Calculated properties

crystal, symmetry, method, ρ [g/cm3], energy relative to competing phases [meV/atom], cohesive energy per atom [eV per atom], DOS(EF) [per eV per atom]
Ti4Co7Ge, P-3m1, r2SCAN, 7.39, 81, 4.93, 0.77
Ag2Ta2O7, Fd-3m, r2SCAN, 8.15, 70, 5.72, 0.31